We ran PBEsol on stannite Cu2CdSnS4 (biaxially strained by -1.2% in the (001) plane) and found that its volume is 20.6 Å³ per atom.